DFT results

1. Ge7Y3(010) (Cmmm), top layer a half layer of Ge, then Y and, on the other side, top layer a half layer of Ge, then YGe: r²SCAN avg. surface energy γ_s 0.80 J m⁻², mean tensile surface stress τ (in-plane average) 1.6 N/m
2. Be5Zr(10-10) (P6/mmm), top layer ZrBe, then Be and, on the other side, top layer Be, then 2 Be: r²SCAN avg. surface energy γ_s 2.58 J m⁻², mean tensile surface stress τ (in-plane average) 1.9 N/m
3. As2CoU(001) (P4/nmm), top layer U, then As and, on the other side, top layer 2 As, then U: r²SCAN avg. surface energy γ_s 1.24 J m⁻², mean tensile surface stress τ (in-plane average) -0.8 N/m
4. Ce4S22Tm11(20-1) (C2/m), top layer S, then CeS (out of CeS3) and Tm and, on the other side, top layer 2 S (out of CeS3), then Tm: r²SCAN avg. surface energy γ_s 0.89 J m⁻², mean tensile surface stress τ (in-plane average) 1.0 N/m
5. AgCd2GaS4(110) (I-42m), top layer AgGaS2, then S and, on the other side, top layer S, then 2 Cd: r²SCAN avg. surface energy γ_s 0.47 J m⁻², mean tensile surface stress τ (in-plane average) 0.3 N/m
6. Ni2Ga (P63/mmc), (0001) surface, ending in Ni over NiGa and, on the other side, ending in NiGa over Ni: r²SCAN avg. surface energy γ_s 1.82 J m⁻², mean tensile surface stress τ (in-plane average) 1.0 N/m
7. SrAu2Ge2 (I4/mmm), (001) surface, ending in Sr over Ge and, on the other side, ending in Ge over 2 Au: r²SCAN avg. surface energy γ_s 1.01 J m⁻², mean tensile surface stress τ (in-plane average) 0.2 N/m
8. MnV4Se8 (F-43m), (111) surface, ending in V over 3 Se and, on the other side, ending in Mn over Se: r²SCAN avg. surface energy γ_s 0.61 J m⁻², mean tensile surface stress τ (in-plane average) 0.7 N/m
9. CrMn3O6(11-20) (R-3), top layer O, then Mn: r2SCAN+U avg. surface energy γ_s 1.22 J m⁻², occupied surface-state energy relative to the VBM 0.23 eV, energy separation of unfilled surface states below the conduction-band bottom 0.11 eV, mean tensile surface stress τ (in-plane average) -0.5 N/m
10. AgCu3O2(01-15) (R-3m), top layer a half layer of AgCu, then O: r²SCAN avg. surface energy γ_s 0.54 J m⁻², mean tensile surface stress τ (in-plane average) 0.5 N/m
11. Ru2Te2Y7(010) (Imm2), top layer Y, then Y and Y and, on the other side, top layer YTe2, then Y: r²SCAN avg. surface energy γ_s 0.77 J m⁻², mean tensile surface stress τ (in-plane average) 0.3 N/m
12. CuInPr(0001) (P-62m), top layer Pr3Cu, then Cu2In3 and, on the other side, top layer Cu2In3, then Pr3Cu: r²SCAN avg. surface energy γ_s 1.23 J m⁻², mean tensile surface stress τ (in-plane average) 0.8 N/m
13. AlGa7P8(110) (F-43m), top layer Ga4P4, then Ga3AlP4 and, on the other side, top layer Ga3AlP4, then Ga4P4: r²SCAN avg. surface energy γ_s 0.93 J m⁻², energy separation of unfilled surface states below the conduction-band bottom 0.48 eV, mean tensile surface stress τ (in-plane average) 0.6 N/m
14. MgNbRu2(101) (P4/mmm), top layer Mg, then Ru and, on the other side, top layer Ru, then Nb: r²SCAN avg. surface energy γ_s 2.45 J m⁻², mean tensile surface stress τ (in-plane average) 1.9 N/m
15. MgO20V8(001) (Pm), top layer O, then O and, on the other side, top layer O, then O, O and V: r2SCAN+rVV10 avg. surface energy γ_s 0.24 J m⁻², cleavage energy E_cl 29.4 meV/Å^2, mean tensile surface stress τ (in-plane average) 0.3 N/m
16. CuNi3(100) (Pm-3m), top layer NiCu, then 2 Ni and, on the other side, top layer 2 Ni, then NiCu: r²SCAN avg. surface energy γ_s 2.32 J m⁻², mean tensile surface stress τ (in-plane average) 2.2 N/m
17. SSe3Sn4(10-1) (Pm), top layer Sn, then Se and S and, on the other side, top layer Se, then Sn: r2SCAN+rVV10 avg. surface energy γ_s 0.43 J m⁻², mean tensile surface stress τ (in-plane average) 0.7 N/m
18. Al2Co2Si(10-10) (P-3m1), top layer Si, then CoAl and, on the other side, top layer CoAl, then CoAl: r²SCAN avg. surface energy γ_s 2.16 J m⁻², mean tensile surface stress τ (in-plane average) 1.0 N/m
19. Hf3CN2 (Immm), (011) surface, ending in Hf over C and, on the other side, ending in N over Hf and N: r²SCAN avg. surface energy γ_s 2.49 J m⁻², mean tensile surface stress τ (in-plane average) 0.7 N/m
20. IrLa3O7(101) (Cmcm), top layer O, then O and O: r²SCAN avg. surface energy γ_s 0.93 J m⁻², mean tensile surface stress τ (in-plane average) 0.7 N/m
21. cobalt sulfate (CoSO4) (Pnma), (100) surface, top layer a half layer of Co, then 3 O: r2SCAN+U avg. surface energy γ_s 0.91 J m⁻², occupied surface-state energy relative to the VBM 0.46 eV, energy separation of unfilled surface states below the conduction-band bottom 0.49 eV, mean tensile surface stress τ (in-plane average) -1.4 N/m
22. Al3Cu2La3(001) (Cmcm), top layer La, then Cu and, on the other side, top layer LaAl, then La: r²SCAN avg. surface energy γ_s 0.90 J m⁻², mean tensile surface stress τ (in-plane average) 0.7 N/m
23. InNb5Ta4(100) (P4/mmm), top layer Ta4In, then 5 Nb and, on the other side, top layer 5 Nb, then Ta4In: r²SCAN avg. surface energy γ_s 2.44 J m⁻², mean tensile surface stress τ (in-plane average) 1.4 N/m
24. Fe2PtRh(001) (P4/mmm), top layer 2 Fe, then RhPt and, on the other side, top layer RhPt, then 2 Fe: r²SCAN avg. surface energy γ_s 2.63 J m⁻², mean tensile surface stress τ (in-plane average) 2.4 N/m